[r2SCAN] Ga-doped wurtzite AlN with Ga on 66.7% of cation sites, stress-free, one quasi-random Ga32Al16N48 cell: unit-cell edge length a = 3.157 Å, c-axis lattice constant = 5.124 Å
[LAK ΔSCF on r2SCAN geometries] a-InGaO (In:Ga = 1:5), defect-free, quenched sample 1 (remark: such values missed their lab check; a learned potential made the glass): avg. O 1s − In 3d BE separation shift (sample minus In2O3 crystal) = 0.28 eV, offset of the mean oxygen 1s minus gallium 2p binding-energy difference from the crystalline beta-Ga2O3 value = -0.10 eV
[scalar-relativistic r2SCAN] single gas-phase pair of neutral S and Pb atoms, lowest electronic state found, spin-unrestricted: total spin squared ⟨S²⟩ at an interatomic distance of 0.7 Å = 0.00, total spin squared ⟨S²⟩ at an interatomic distance of 0.8 Å = 0.00, total spin squared ⟨S²⟩ at an interatomic distance of 0.9 Å = 0.00, total spin squared ⟨S²⟩ at an interatomic distance of 1 Å = 0.00, total spin squared ⟨S²⟩ at an interatomic distance of 1.1 Å = 0.00, total spin squared ⟨S²⟩ at an interatomic distance of 1.2 Å = 0.00
[harmonic transition-state theory on r2SCAN+rVV10//rev-vdW-DF2] reaction of adsorbed Ru(CH2CHCHCH2) with adsorbed O to give adsorbed Ru and adsorbed CH2CHCHCH2O on the (10-15) surface of ruthenium (remark: the same calculation in rev-vdW-DF2 missed its lab check on barriers; an earlier saddle may be higher): log10 of the forward rate constant in s⁻¹ at 200 °C, per site at unit coverages = -15.4, log10 of the forward rate constant in s⁻¹ at 300 °C, per site at unit coverages = -10.5, log10 of the forward rate constant in s⁻¹ at 400 °C, per site at unit coverages = -7.1, log10(k_rev/s⁻¹) at 300 °C, per site at unit coverages = 0.9
[r2SCAN] Si vacancy (V_Si) near the interface of a coherent Si0.5Ge0.5 film on Si(001), 2.1 Å into the Si0.5Ge0.5 from interface 1, at a site bonded to 2 Ge + 2 Si, Fermi level at the VBM of Si0.5Ge0.5, against Si (remark: one site in one model; a nearby site is lower; a lower state of another sort isn't counted; not checked against measurements): defect formation energy in charge state 0 = 3.17 eV
[B3LYP-D4/C-PCM with no outer waters] Ru(HO2)(H2O)5²⁺ (aq), octahedral, doublet, ligand bound by 1 O, protonated at O; ligand, in any protonation state: peroxide: d(O–H) of the most positively charged hydrogen = 0.974 Å, ZPVE = 381.4 kJ/mol, Ru coordination number = 6
[r2SCAN+rVV10] free-standing ZrO2 slab (parent phase: polar orthorhombic Pca21, orientation: (101), cation layers: 8), polar axis c, with 4 H2O taken up on each face and 1 × (H⁺ taken off on the positive face and H⁺ added on the negative face) per 37 Å² cell (remark: not checked against measurements): average bond length in cation layer 7 from the positive polar surface = 2.147 Å, average bond length in cation layer 8 from the positive polar surface = 2.143 Å
[ωB97X-D3(BJ)] gaseous ZnMe(OAc), name: (acetato)(methyl)zinc: E_ZPE = 2.371 eV